Computed values

r²SCAN predicts that VMnP in Pnma, orthorhombic has a volume of 11.9 Å3/atom.